When Pca21-phase Hf0.5Zr0.5O2 with germanium on 6.25% of its cation sites and charge-uncompensated vacancies on 3.12% of its O sites (0 GPa, Hf15Zr15Ge2O62 quasirandom supercell, single configuration) is calculated with r²SCAN+rVV10, the cell volume divided by the number of cation sites is 33.66 Å³ and the mean polar displacement of the anions from their fluorite sites is 0.239 Å.

When wurtzite ZnO with Be on 25% of the cation sites ((0001) film at +1% biaxial strain, one quasi-random Zn36Be12O48 cell) is calculated with r²SCAN+rVV10, the cell volume divided by the number of cation sites is 20.77 Å³, the axial ratio c/a is 1.580, the u_avg (wurtzite internal parameter) is 0.3845 and the mean in-plane stress (tensile positive) is 2.6 GPa.

When tetragonal (P42/nmc) ZrO2 doped with 6.25 at.% Ce (cation basis) (polar-phase (111) in-plane lattice, ε_∥ = -3%, this phase in its lowest-energy epitaxial orientation, single quasirandom Zr30Ce2O64 supercell) is calculated with r²SCAN+rVV10 (remark: the tetragonal cell is distorted, and is tetragonal only on average), the cell volume divided by the number of cation sites is 34.87 Å³ and the mean in-plane stress (tensile positive) is 0.1 GPa.

We ran r²SCAN+rVV10 on polar orthorhombic (Pca21) Hf0.5Zr0.5O2 with Gd on 6.25% of the cation sites and compensating vacancies on 1.56% of the O sites (film orientation (111), biaxial strain +2%, one Hf15Zr15Gd2O63 SQS, switching path: uniform, via Pbcm, oxygen through the cation planes) (remark: 4f levels left out) and found that its volume per cation site (TS) is 34.17 Å³ and its calculated E_g (at the transition state) is 3.94 eV.

We ran r²SCAN+rVV10 on the polar Pca2₁ phase of HfO2 with 6.25 cat.% Ce (polar-phase (001) in-plane lattice, ε_∥ = -3%, this phase in its lowest-energy epitaxial orientation, single quasirandom Hf30Ce2O64 supercell) and found that its cell volume divided by the number of cation sites is 33.10 Å³ and its mean in-plane stress (tensile positive) is -5.3 GPa.

We ran r²SCAN+rVV10 on HfO2 in the polar orthorhombic Pca2_1 structure with Y replacing 3.12% and Gd replacing 3.12% of the cations, charge-balanced by vacancies on 1.56% of the O sites (no applied stress, one quasirandom Hf30YGdO63 supercell, single-domain homogeneous reversal, Pbcm-mediated, O crossing from one side of the cation planes to the other) (remark: 4f levels left out) and found that its volume per cation site (TS) is 32.80 Å³ and its calculated E_g (at the transition state) is 3.79 eV.

We ran r²SCAN+rVV10 on Al0.75Sc0.25N (wurtzite), Y content 4.17% of cation sites (zero stress, single Al34Sc12Y2N48 SQS, lowest-energy unconstrained switching path found, 48 f.u. reversed) and found that its volume per cation site (TS) is 23.29 Å³, its transition-state c/a ratio is 1.545 and its calculated E_g (at the transition state) is 3.13 eV.

We ran r²SCAN+rVV10 on zirconium-doped zinc blende AlN, 6.25% of cation sites, with vacancy compensation on 2.08% of cation sites (0 GPa, Al44Zr3N48 quasirandom supercell, single configuration) and found that its cell volume divided by the number of cation sites is 21.39 Å³.

When lanthanum-doped zinc blende Al0.75Sc0.25N, 8.33 at.% on the cation sublattice (0 GPa, Al32Sc12La4N48 quasirandom supercell, single configuration) is calculated with r²SCAN+rVV10, the cell volume divided by the number of cation sites is 24.06 Å³.

We ran r²SCAN+rVV10 on polar orthorhombic (Pca21) HfO2 with Sn on 3.12% of the cation sites (stress-free, one quasi-random Hf31SnO64 cell) and found that its cell volume divided by the number of cation sites is 33.11 Å³ and its mean polar displacement of the anions from their fluorite sites is 0.284 Å.

We ran r²SCAN+rVV10 on polar orthorhombic (Pca21) ZrO2 with Cd on 3.12% of the cation sites and compensating vacancies on 1.56% of the O sites (stress-free, one quasi-random Zr31CdO63 cell, uniform polarization reversal through the tetragonal structure) and found that its volume per cation site (TS) is 34.05 Å³ and its calculated E_g (at the transition state) is 3.96 eV.

When rock salt Ga0.75Sc0.25N with Al on 25% of the cation sites (stress-free, one quasi-random Ga24Sc12Al12N48 cell) is calculated with r²SCAN+rVV10, the cell volume divided by the number of cation sites is 19.21 Å³.

When sphalerite-structure AlN:(Mg,Zr) with 25 at.% Mg and 25 at.% Zr relative to all cations (0 GPa, Al24Mg12Zr12N48 quasirandom supercell, single configuration) is calculated with r²SCAN+rVV10, the cell volume divided by the number of cation sites is 24.36 Å³.

We ran r²SCAN+rVV10 on In-doped antipolar orthorhombic Pbca Hf0.5Zr0.5O2 with 18.8% In on the cation sites and 4.69% charge-compensating O vacancies on the O sites (0 GPa, Hf13Zr13In6O61 quasirandom supercell, single configuration) and found that its cell volume divided by the number of cation sites is 33.56 Å³.

We ran r²SCAN+rVV10 on polar orthorhombic (Pca21) Hf0.5Zr0.5O2 with Dy on 12.5% of the cation sites and compensating vacancies on 3.12% of the O sites (stress-free, one quasi-random Hf14Zr14Dy4O62 cell, uniform polarization reversal with oxygen crossing the cation planes, through Pbcm) (remark: 4f levels left out) and found that its volume per cation site (TS) is 33.75 Å³ and its calculated E_g (at the transition state) is 3.70 eV.

We ran r²SCAN+rVV10 on polar orthorhombic (Pca21) ZrO2 with Si on 6.25% of the cation sites (stress-free, one quasi-random Zr30Si2O64 cell, uniform polarization reversal with oxygen crossing the cation planes, through Pbcm) and found that its volume per cation site (TS) is 33.16 Å³ and its calculated E_g (at the transition state) is 4.34 eV.